Calculated properties

| crystal | symmetry | system | method | result |
|---|---|---|---|---|
| Ba₃ZrNb₂O₉ | Cmmm, orthorhombic | - | SevenNet-0 (machine-learned potential) | VRH shear modulus G 73.59 GPa; VRH-averaged elastic modulus E 190.6 GPa; Poisson's ratio (Voigt–Reuss–Hill average) 0.295; longitudinal wave speed c_L in a polycrystal 6.346 km s⁻¹; transverse sound velocity v_t of the polycrystalline aggregate 3.424 km s⁻¹; θ_D from elastic constants 464.6 K |
| CaMn₂S₃ | P-3m1, trigonal | - | PET-OMat-S (machine-learned potential) | VRH shear modulus G 37.30 GPa; VRH-averaged elastic modulus E 93.92 GPa; c11 117.1 GPa; c12 45.87 GPa; c13 35.44 GPa; c33 117.2 GPa |
| Sn₇C₃Ge₄ | R3m, rhombohedral | - | PET-MAD-S 1.6 (machine-learned potential) | VRH shear modulus G 33.97 GPa; VRH-averaged elastic modulus E 87.15 GPa; c11 111.6 GPa; c12 36.36 GPa; c13 41.02 GPa; c33 147.4 GPa |
| YAlGa2N4 | R3m | - | PET-MAD-S 1.6 (machine-learned potential) | VRH shear modulus G 110.6 GPa; VRH-averaged elastic modulus E 284.8 GPa; c11 413.4 GPa; c12 165.3 GPa; c13 91.99 GPa; c33 485.1 GPa |
| MgHg₃Se₄ | Pm, monoclinic | - | GGA-PBEsol | VRH shear modulus G 13.44 GPa; VRH-averaged elastic modulus E 36.98 GPa; Poisson's ratio (Voigt–Reuss–Hill average) 0.376; longitudinal wave speed c_L in a polycrystal 3.130 km s⁻¹; transverse sound velocity v_t of the polycrystalline aggregate 1.395 km s⁻¹; θ_D from elastic constants 153.7 K |
| hexagonal WO₃ | P6/mmm, hexagonal | - | GGA-PBEsol | VRH shear modulus G 116.3 GPa; VRH-averaged elastic modulus E 288.6 GPa; energy difference ΔE with respect to the Pm-3m phase 0.16 meV/atom |
| YSn3 | Pm-3m | - | LDA | VRH shear modulus G 22.84 GPa; VRH-averaged elastic modulus E 61.83 GPa; c11 86.85 GPa; c12 62.11 GPa; c44 34.41 GPa; Poisson's ratio (Voigt–Reuss–Hill average) 0.353 |
| KSnP | P6₃mc, hexagonal | on the lattice of KSnAs | GGA-PBEsol | VRH shear modulus G 15.84 GPa; VRH-averaged elastic modulus E 38.12 GPa; c11 49.90 GPa; c12 10.20 GPa; c13 10.40 GPa |
| MgCdZn₂Te₄ | Pm, monoclinic | - | PET-MAD-S 1.6+D3(BJ) (machine-learned potential) | VRH shear modulus G 17.49 GPa; VRH-averaged elastic modulus E 46.25 GPa |
| GeHf₅N₈ | Pm, monoclinic | - | GGA-PBEsol | VRH shear modulus G 44.87 GPa; VRH-averaged elastic modulus E 121.0 GPa; Poisson's ratio (Voigt–Reuss–Hill average) 0.348; longitudinal wave speed c_L in a polycrystal 4.754 km s⁻¹; transverse sound velocity v_t of the polycrystalline aggregate 2.296 km s⁻¹ |
| VNi₃Si₄ | Pm, monoclinic | - | MACE-MPA-0 (machine-learned potential) | VRH shear modulus G 59.11 GPa; VRH-averaged elastic modulus E 155.9 GPa; Poisson's ratio (Voigt–Reuss–Hill average) 0.319; longitudinal wave speed c_L in a polycrystal 6.282 km s⁻¹; transverse sound velocity v_t of the polycrystalline aggregate 3.241 km s⁻¹; θ_D from elastic constants 465.3 K |
| HgZnSe₂ | P3m1, trigonal | - | SevenNet-0 (machine-learned potential) | VRH shear modulus G 13.71 GPa; VRH-averaged elastic modulus E 37.53 GPa; c11 65.18 GPa; c12 39.38 GPa; c13 33.97 GPa; c33 85.46 GPa |
| SnGe₇ | P-43m, cubic | - | GGA-PBE | VRH shear modulus G 38.78 GPa; VRH-averaged elastic modulus E 94.11 GPa; c11 93.16 GPa; c12 35.53 GPa; c44 47.30 GPa; Poisson's ratio (Voigt–Reuss–Hill average) 0.213 |
| C15 Laves phase BaPd2 | Fd-3m | - | GGA-PBEsol | VRH shear modulus G 31.66 GPa; VRH-averaged elastic modulus E 85.04 GPa; c11 118.6 GPa; c12 75.95 GPa; c44 41.25 GPa; Poisson's ratio (Voigt–Reuss–Hill average) 0.343 |
| NaCuO | P4/mmm, tetragonal | - | MACE-MPA-0 (machine-learned potential) | VRH shear modulus G 34.45 GPa; VRH-averaged elastic modulus E 85.76 GPa; maximum zone-centre phonon frequency ω_max of the modelled cell 715.8 cm⁻¹ |
| PbSi₃C₄ | R3m, rhombohedral | - | SevenNet-0 (machine-learned potential) | VRH shear modulus G 62.26 GPa; VRH-averaged elastic modulus E 164.8 GPa; c11 381.2 GPa; c12 210.4 GPa; c13 43.12 GPa; c33 196.7 GPa |